DFT results

3C-SiC in F-43m, Zr on C's site, charge +2, Zr relaxed off the site, like an interstitial beside a vacancy by GGA-PBEsol (remark: from a small supercell, whose images affect the defect strongly) -> on-site force constant of Zr along the softest direction 24.0 eV/Å², on-site force constant of Zr along the intermediate principal axis 35.3 eV/Å², Zr self-force constant along the stiffest principal axis 35.3 eV/Å²
gallium nitride, Zr_Ga, charge state +1 by GGA-PBEsol (remark: from a small supercell, whose images affect the defect strongly) -> on-site force constant of Zr along the softest direction 23.5 eV/Å², on-site force constant of Zr along the intermediate principal axis 27.6 eV/Å², Zr self-force constant along the stiffest principal axis 27.6 eV/Å²
silicon, Zr_Si, uncharged defect, zirconium relaxed away from the ideal site by r²SCAN -> on-site force constant of Zr along the softest direction 5.3 eV/Å², on-site force constant of Zr along the intermediate principal axis 16.0 eV/Å², Zr self-force constant along the stiffest principal axis 16.0 eV/Å²
c-boron arsenide, Zr_B, charge state +1, Zr relaxed off-center by GGA-PBEsol (remark: from a small supercell, whose images affect the defect strongly) -> on-site force constant of Zr along the softest direction 7.5 eV/Å², on-site force constant of Zr along the intermediate principal axis 24.5 eV/Å², Zr self-force constant along the stiffest principal axis 24.5 eV/Å²